- ordered Hf₀.₅Ti₁.₅S₃(112̄6) surface [No. 148]: r²SCAN+rVV10 work function Φ 4.21 eV